Computed values

Formula, Space group, System, Functional, Remark, Result
pristine Ru(0001) slab, -, "band of the symmetric W-F stretch of F bonded to Ru and W (one mode per cell) at the reacting site after the step WF6 → WF5* + F*, 1.0 nm² cell", r2SCAN+rVV10, such values missed their lab check in r2SCAN+rVV10; the product may have lower forms, harmonic vibrational wavenumber ν̃ 530 1/cm
α-cristobalite SiO2(101) with 4.9 single silanols per nm², -, "band of the rock of CH3 bonded to C (mixed with the Si-O stretch of O bonded to Mo and Si; Mo-O stretch of O bonded to Mo and Si; the lower in wavenumber of 2 such; one mode per cell) at the reacting site after the step O-MoCl4* + AlEt3 → O-MoEtCl3* + AlEt2Cl (earlier: MoCl5 binds at O-H and loses Cl as HCl), 1.6 nm² cell", DFT-PBEsol, such values missed their lab check in r2SCAN+rVV10; another conformer than in r2SCAN+rVV10; the product may have lower forms, harmonic vibrational wavenumber ν̃ 897 1/cm
zinc(II) selenide (ZnSe), -, "complex of interstitial hydrogen and a chlorine-for-selenium substitution, charge 0, C2v symmetry, local vibrational mode: the 2nd highest of 4, a bend or wag of H across its bonds to Zn and Zn", PBEsol at r2SCAN's lattice, -, "harmonic vibrational frequency (64-site supercell, single k-point) 747 1/cm"
cadmium telluride (CdTe), -, "complex of a phosphorus-for-tellurium substitution and a silver-for-cadmium substitution, charge +2, Cs symmetry, local vibrational mode: the highest of 4, mainly a stretch of Ag-P", DFT-r2SCAN, the structure may be metastable in r2SCAN, "ω_harm 322 1/cm; harmonic vibrational frequency (64-site supercell, single k-point) 321 1/cm"
amorphous Si3N4 surface terminated with 4.3 NH2 and 4.3 NH groups per nm², -, "band of the Si-N stretch of NH2 bonded to Si (the lower in wavenumber of 2 such; 2 modes per cell) at the reacting site after the step N-H* + SiMe3(NMe2) → N-SiMe3* + HNMe2, 1.2 nm² cell", DFT-PBEsol, "such values missed their lab check in r2SCAN+rVV10; one small patch, and a learned potential made the glass; the product may have lower forms", intensity-weighted centroid of the harmonic frequencies 786 1/cm
hydroxylated (-111) surface of monoclinic HfO2 with 2.3 terminal OH/nm² and 2.3 bridging OH/nm², -, "band of the O-H stretch of hydrogen-bonded OH bonded to two Hf (the lower in wavenumber of 2 such; one mode per cell) at the reacting site after the step O-H* + MoOCl4 → O-MoOCl3* + HCl, 1.3 nm² cell", rev-vdW-DF2, "such values missed their lab check in r2SCAN+rVV10; other bonds also changed, which the equation doesn't show; the product may have lower forms", harmonic vibrational wavenumber ν̃ 3229 1/cm
otherwise H-passivated Si(001)-(2×1) surface, -, "band of the antisymmetric deformation of GeH3 bonded to Ge (2 modes per cell) at the reacting site after the step Ge2H6(g) → Ge2H5* + H* (at the two atoms of one dimer (bare Si and bare Si)), 2.4 nm² cell", r2SCAN+rVV10, the product may have lower forms, "intensity-weighted centroid of the harmonic frequencies 880 1/cm; harmonic freq. (deuterated, H → D) 625 1/cm"
gallium(III) nitride (GaN), -, "complex of a tin-for-gallium substitution and a boron-for-gallium substitution, charge +1, C1 symmetry, local vibrational mode: the highest of 7", PBEsol at r2SCAN's lattice, may lie within the host's longitudinal optical band, ω_harm 769 1/cm
amorphous InGaZnO4 with a surface OH density of 6.9 nm⁻², -, "band of the skeletal bend at Al bonded to four O (the lower in wavenumber of 2 such; 4 modes per cell) at the reacting site after the step O-AlMe(OiPr)* + H2O → O-Al(OH)(OiPr)* + CH4 (earlier: AlMe2(OiPr) monomer binds at O-H and loses Me as CH4), 1.2 nm² cell", DFT-PBEsol, "such values missed their lab check in r2SCAN+rVV10; one small patch, and a learned potential made the glass; the product may have lower forms", intensity-weighted centroid of the harmonic frequencies 430 1/cm
bixbyite indium sesquioxide, No. 206, "complex of the oxygen self-interstitial and a silicon-for-indium substitution, charge -1, C1 symmetry, local vibrational mode: the highest of 6 found about its light atoms, mainly a stretch of Si-O", RPBE at r2SCAN's lattice, "its lab check passed, but had no case like this; further local modes may be missing", ω_harm 937 1/cm
hydroxylated m-ZrO2(001) surface at a bridging OH coverage of 7.5 nm⁻², -, "band of the bend of OH bonded to two Zr (mixed with the symmetric Zr-O stretch of OH bonded to two Zr; antisymmetric Zr-O stretch of OH bonded to two Zr; the 4th highest in wavenumber of 4 such; one mode per cell) at the reacting site before the step O-H* + SiMe3(NMe2) → O-SiMe3* + HNMe2, 1.1 nm² cell", DFT-PBEsol, "such values missed their lab check in r2SCAN+rVV10; less sure, as it couples to atoms that were held", harmonic vibrational wavenumber ν̃ 481 1/cm
pristine W(110) slab, -, "band of the antisymmetric W-O stretch of O bonded to Mo and two W (one mode per cell) at the reacting site after the step MoO2Cl2 → MoO2Cl* + Cl*, 1.1 nm² cell", DFT-PBEsol, such values missed their lab check in r2SCAN+rVV10; the product may have lower forms, harmonic vibrational wavenumber ν̃ 326 1/cm
"4H-SiC(0001), with one OH on each top Si atom", -, "band of the Si-O stretch of OH bonded to Si (the higher in wavenumber of 2 such; one mode per cell) at the reacting site before the step O-H* + Hf(NMe2)4 → O-Hf(NMe2)3* + HNMe2, 1.0 nm² cell", r2SCAN+rVV10, an idealized termination, "harmonic vibrational wavenumber ν̃ 911 1/cm; harmonic freq. (deuterated, H → D) 908 1/cm"
cubic Y2O3, Ia-3, "Ca on Y's site next to N on O's site, charge +3, C1 symmetry, local vibrational mode: the highest of 3", RPBE at r2SCAN's lattice, "its lab check passed, but had no case like this", ω_harm 1043 1/cm
"Ge(100)-(2×1) with 0.5 ML SH and 0.5 ML H (one of each on every dimer, SH all on one side of the row)", -, "gain peak (mostly the antisymmetric deformation of CH3 bonded to Si) in the infrared difference spectrum (after less before, reacting groups only, field normal to the surface, 20 cm-1 line width) of the step S-H* + SiMe3(NMe2) → S-SiMe3* + HNMe2, 1.3 nm² cell", r2SCAN+rVV10, the product may have lower forms, harmonic vibrational wavenumber ν̃ 1438 1/cm
saturated AlN(10-10) with one Al–NH2 bond per topmost Al and one N–H bond per topmost N, -, "band of the Hf-N stretch of NH2 bonded to Hf (mixed with the antisymmetric Al-N stretch of NH bonded to three Al; one mode per cell) at the reacting site before the step N-H* + N-Hf(NH2)3* → (N)2Hf(NH2)2* + NH3 (earlier: HfCl4 binds at N-H and loses Cl as HCl, then NH3 replaces the grafted group's Cl with NH2, releasing HCl (three times)), 0.9 nm² cell", r2SCAN+rVV10, "less sure, as it couples to atoms that were held", harmonic vibrational wavenumber ν̃ 572 1/cm
zinc-blende Si0.5Ge0.5, -, "complex of interstitial oxygen and a germanium vacancy, an ordered alloy, charge 0, C2v symmetry, local vibrational mode: the 2nd highest of 5, mostly of atoms other than the defect's O", RPBE at r2SCAN's lattice, -, "harmonic vibrational frequency (64-site supercell, single k-point) 512 1/cm"
uncovered InP(110), -, "gain peak (mostly the antisymmetric C-H stretch of CH3 bonded to N; the higher in wavenumber of 2 such) in the infrared difference spectrum (after less before, reacting groups only, field normal to the surface, 20 cm-1 line width) of the step SiMe3(NMe2) → SiMe3* + NMe2*, 1.5 nm² cell", r2SCAN+rVV10, the product may have lower forms, harmonic vibrational wavenumber ν̃ 3039 1/cm
zinc(II) oxide (ZnO), -, "complex of a nitrogen-for-oxygen substitution and a gallium-for-zinc substitution, charge 0, Cs symmetry, local vibrational mode: the highest of 4, mainly a stretch of Ga-N", HSE06 at r2SCAN's lattice, "its lab check passed, but had no case like this", ω_harm 748 1/cm
uncovered GaAs(110), -, "band of the umbrella of CH3 bonded to Si (3 modes per cell) at the reacting site after the step SiMe3(NMe2) → SiMe3* + NMe2*, 1.4 nm² cell", r2SCAN+rVV10, the product may have lower forms, "intensity-weighted centroid of the harmonic frequencies 1240 1/cm; harmonic freq. (deuterated, H → D) 982 1/cm"
2H-MoS2, P63/mmc, "C on S's site next to a vacancy of S, 2H polytype, at the measured lattice, charge -1, Cs but nearly C3v symmetry, local vibrational mode: the 3rd highest of 3", RPBE, -, ω_harm 533 1/cm
gallium(III) phosphide (GaP), -, "complex of a silicon-for-gallium substitution and a magnesium-for-gallium substitution, charge 0, Cs symmetry, local vibrational mode: the 2nd highest of 4 found about its light atoms", RPBE at r2SCAN's lattice, -, "harmonic vibrational frequency (64-site supercell, single k-point) 456 1/cm"
"hydroxylated α-Al2O3(0001), with 15.3 bridging OH per nm²", -, "loss peak (mostly the O-H stretch of weakly hydrogen-bonded OH bonded to two Al; the higher in wavenumber of 2 such) in the infrared difference spectrum (after less before, reacting groups only, field normal to the surface, 20 cm-1 line width) of the step O-H* + O-SiMe2(NMe2)* → (O)2SiMe2* + HNMe2 (earlier: SiMe2(NMe2)2 binds at O-H and loses NMe2 as HNMe2), 1.4 nm² cell", r2SCAN+rVV10, such values missed their lab check in r2SCAN+rVV10; the product may have lower forms, harmonic vibrational wavenumber ν̃ 3894 1/cm
"O-covered Mo(110) (2×1, 0.5 ML, threefold hollows)", -, "gain peak (mostly the O-H stretch of OH bonded to three Mo) in the infrared difference spectrum (after less before, reacting groups only, field normal to the surface, 20 cm-1 line width) of the step H2O → OH* + H* (H2O dissociates at a bond to H), 1.1 nm² cell", r2SCAN+rVV10, such values missed their lab check in r2SCAN+rVV10; the product may have lower forms, harmonic vibrational wavenumber ν̃ 3683 1/cm